ordered BaSrZn0.5Hg0.5Bi2 (Cm) | r²SCAN | energy of mixing from BaSrZnBi2 and BaSrHgBi2 in the Cmc21 structure 1.615 meV/atom